Simulation summary

1. diamond-cubic Ge, interstitial tantalum (Ta$_{\mathrm{i}}$): G0W0 from r²SCAN + r²SCAN relaxation energies (remark: an unsure finite-size correction; a lower state may be missing; spin-orbit coupling matters here, and is left out; less sure for a partly filled d or f shell; a charge may not be stable; not converged with the cell's size; not checked against measurements) transition level above valence band (+2/+1) 0.25 eV
2. interstitial Mn in amorphous SiO$_2$, mean over cells' lowest sites: r²SCAN+rVV10 on r²SCAN geometries (remark: not checked against measurements; a learned potential made the glass; inside a band) transition level above valence band (+3/+2) -1.33 eV
3. rutile MgF2 [P42/mnm], As on Mg's site: DD-RSH-CAM (remark: the host's gap may be too wide) transition level above valence band (+1/0) 9.05 eV, transition level below conduction band (+1/0) 5.16 eV, transition level above valence band (0/-1) 10.54 eV, transition level below conduction band (0/-1) 3.66 eV, transition level above valence band (-1/-2) 11.41 eV, transition level below conduction band (-1/-2) 2.79 eV
4. alpha-Al$_2$O$_3$, sulfur dopant on an oxygen site (S$_{\mathrm{O}}$), net spin 0 μB at charge +2 and 1 μB at charge +1: HSE06 (remark: one charge is never the lowest (negative U)) transition level above valence band (+2/+1) 1.85 eV, transition level below conduction band (+2/+1) 6.26 eV
5. beta-Si$_3$N$_4$, interstitial iridium (Ir$_{\mathrm{i}}$), net spin 1 μB at charge 0 and 0 μB at charge -1: HISS (remark: this method missed its lab check) transition level above valence band (0/-1) 4.13 eV, transition level below conduction band (0/-1) 2.50 eV
6. β-Ga2O3 [C2/m], Se on O's site, in its lowest form at each charge: HSE06 (remark: not checked against measurements) transition level above valence band (+2/0) 1.70 eV, pressure coefficient of the transition level's height above the valence band (+2/0) 5 meV/GPa, pressure coefficient of the transition level's depth below the conduction band (+2/0) 41 meV/GPa
7. 2H-MoTe$_2$ [#194], tin dopant on a tellurium site (Sn$_{\mathrm{Te}}$): G0W0 from r²SCAN + r²SCAN+rVV10 relaxation energies (remark: a charge may not be stable; not converged with the cell's size; not checked against measurements) transition level above valence band (-1/-2) 0.89 eV
8. O_i in a-In-Ga-Zn-O (In:Ga:Zn = 3:2:1), at a site where it rests at charge 0 as a peroxide ion, with O bonded to Ga at 1.94 Å, Ga at 2.00 Å, and O bonded to Zn at 1.97 Å, Zn at 2.35 Å: r2SCAN (remark: a learned potential made the glass; not checked against measurements, and a related check on crystals missed; one site in one model) transition level above valence band (0/-2) 0.68 eV
9. Sb on Sn's site beside a vacancy of S in free-standing monolayer 1T-SnS2: r²SCAN+rVV10+SOC (remark: such values missed their lab check) transition level above valence band (0/-1) 1.83 eV, transition level below conduction band (0/-1) 0.13 eV, transition level relative to the vacuum level (0/-1) -5.28 eV
10. wurtzite GaN [#186], tin dopant on a gallium site (Sn$_{\mathrm{Ga}}$): r²SCAN with HSE06 band edges + a hydrogenic model with r²SCAN's band mass (remark: the host's gap may be too narrow; this method missed its lab check) transition level above valence band (+1/0) 3.19 eV, transition level below conduction band (+1/0) 0.03 eV
11. alpha-quartz GeO2 [P3121], interstitial Ti: DD-RSH-CAM (remark: a lower state may be missing; less sure for a partly filled d or f shell; the host's gap may be too wide; this method missed its lab check) transition level above valence band (+4/+3) 2.34 eV, transition level below conduction band (+4/+3) 6.33 eV, transition level above valence band (+3/+1) 4.56 eV, transition level below conduction band (+3/+1) 4.10 eV, transition level above valence band (+1/0) 7.21 eV, transition level below conduction band (+1/0) 1.45 eV
12. monoclinic HfO2 [P21/c], Nb on Hf's site next to a vacancy of O, on the O site with 4 Hf neighbours at a mean 2.20 Å, net spin 2 μB at charge -1 and 1 μB at charge -2: HSE06 transition level above valence band (-1/-2) 5.40 eV, transition level below conduction band (-1/-2) 0.32 eV